Zn2SnO4 (P4122) with Si on 3.12% of the Zn sites (7.7×10²⁰ cm⁻³) (periodic array of neutral dopants, site beside 4 O, at the undoped r2SCAN lattice, site symmetry 2, no spin-orbit coupling) was studied in TASK on r²SCAN geometries (remark: the same calculation in HSE06 missed its lab check; another form is close in energy, and other methods may prefer it), where its Fermi level position above the VBM equals 4.026 eV, its doping-induced increase in optical bandgap equals 1.130 eV, its m*e,opt equals 0.492 m_e and its plasma energy Ep without background dielectric screening equals 2.08 eV.
A Ga atom (bonded to 5 O at 1.85 to 2.02 Å) in amorphous ternary oxide containing gallium and zinc in a mole ratio of 1 to 1 (melt-quench model no. 6, without defects) was studied in r²SCAN with semicore states (remark: such values missed their lab check; a learned potential made the glass), where its ⁷¹Ga quadrupolar coupling constant C_Q equals -2.6 MHz.
An Al atom (bonded to 4 O at 1.76 to 2.04 Å and 1 N at 1.85 Å; bonded to the added N; 2.6 Å into the amorphous Al2O3 from the electrode's outer plane) at N on O's site (1.0 Å outside the electrode's outer plane) in a stack of Mo(110)/a-Al2O3/Mo(110) stack with 6.2 extra O atoms per nm² was studied in LAK ΔSCF on r²SCAN geometries (remark: atoms' shifts narrowly missed their lab check; one small model of the interface; the stack has a lower, rebuilt form; includes a wider rearrangement of the stack; atoms move off their sites; the shift's zero is unsure by a few tenths of an eV; the frozen core made Al's shifts 12% off in test molecules), where its Al 2p XPS peak shift toward higher binding energy relative to the mean line of defect-free a-Al2O3 at 3–5.5 Å from the metal equals -1.19 eV.
Within r2SCAN meta-GGA, Si on S's site in zinc-blende ZnS in F-43m (remark: the spin is unsure) is found to have a no. of unpaired electrons for defect charge +4 of 0.0, a no. of unpaired electrons for defect charge 0 of 2, a no. of unpaired electrons for defect charge -1 of 1, a no. of unpaired electrons for defect charge -2 of 0.0 and a local magnetic moment on the Si atom in charge state 0, within its PAW sphere of 0.38 μB.
Within r²SCAN+rVV10//rev-vdW-DF2, the reaction Ni(CH2CHCH2)(Cp)* → Ni(CH2CHCH)(Cp)* + H* on Ni/Si-terminated NiSi(111) precovered with 2.6 Si per nm² (periodic surface cell of 1.16 square nanometres) (remark: the same calculation in rev-vdW-DF2 missed its lab check on clean surfaces' barriers) is found to have a forward barrier Ea,fwd, referenced to the adsorbed reactant of 1.19 eV.
An ordered monolayer of the silanetriol C18H40O3Si (O-H* + R-Si(OH)3 → O-Si(OH)2R* + H2O, R = octadecyl) on Si(111), with one OH on each top Si atom (coverage 3.13 molecules nm⁻², 2 per surface cell) was studied in optB88-vdW on rev-vdW-DF2 geometries (remark: this kind of calculation missed its lab check; such changes were mostly too negative; the silanes aren't cross-linked), where its work function change upon coating (vacuum level shift, no band bending) equals 0.01 eV.
The band of the O-H stretch of hydrogen-bonded OH bonded to Hf and Si (one mode per cell) at the reacting site before the step O-HfCl3* + H2O2 → O-HfCl2(OOH)* + HCl (earlier: HfCl4 binds at O-H and loses Cl as HCl) on α-cristobalite SiO2(101) with 4.9 single silanols per nm² (1.6 nm² cell) was studied in DFT (PBEsol), where its average bond length for the stretching mode equals 0.998 Å.
A Zn atom (bonded to 4 O at 1.88 to 2.01 Å) in a-InGaZnO (In:Ga:Zn = 2:1:2) (melt-quench model no. 6, without defects) was studied in r²SCAN with semicore states (remark: such values missed their lab check; a learned potential made the glass), where its ⁶⁷Zn quadrupolar coupling constant C_Q equals -18.7 MHz.
a substitutional Nb impurity at a lattice site 0.7 Å beneath the (10-10) surface of Ru was studied in rev-vdW-DF2, where its signed vertical distance of Nb above the clean slab's top atoms equals -0.62 Å, its Nb displacement from the ideal lattice site equals 0.06 Å, its distance from the niobium atom to its nearest ruthenium neighbor equals 2.67 Å, its AIM atomic charge q_Nb equals 1.11 e and its largest shift in a host atom's position equals 0.09 Å.
The vacancy–Si complex (V_In–Si_In) in zinc-blende InP in F-43m, #216 (charge -1, spin 1/2, about C1 symmetry, nucleus: P with 3 In at 2.55 to 2.56 Å, with the most spin) was studied in HSE06 hybrid DFT, where its site spin magnetisation (Voronoi-cell integration) equals 0.746 electrons, its spin-up minus spin-down s occupation in the atom's PAW sphere equals 0.022 electrons, its p-orbital spin population in the atom's PAW sphere equals 0.371 electrons and its integrated d spin density inside the atomic PAW sphere equals -0.001 electrons.
A C atom (bonded to 3 H and Al) of intact adsorbed AlMe2(OiPr) on TaN(100) (cubic, clean, distorted) (adsorbed at an areal density of 0.65/nm²) was studied in r²SCAN ΔSCF on r²SCAN+rVV10 geometries (remark: not checked against measurements; the thin slab distorts; the surface is metastable, as it has a lower form; the slab is probably too thin, so it may be 0.4 eV off; the hole is probably overscreened in this small cell), where its ΔBE (C 1s, adsorbate-free surface WF added) vs. C bonded to 3 H and Al in the gas-phase DMAI monomer, AlMe2(OiPr) equals -1.49 eV and its final-state (screening) part of the C 1s shift (relative to C bonded to 3 H and Al in gaseous AlMe2(OiPr), after adding the adsorbate-free surface's work function) equals -1.54 eV.
a Se vacancy–N complex near the amorphous Al2O3/monolayer WSe2 interface (at a depth of 1.6 Å in single-layer WSe2 from interface 1) was studied in HSE06+D3(BJ) (remark: one site in one model), where its net magnetic moment (spin only) in charge state +1 equals 0.00 μB, its minimum bond length at the N atom (N–W bond), charge state +1 equals 1.973 Å and its atomic charge of N in the intrinsic atomic orbital basis, charge state +1 equals -0.62 e.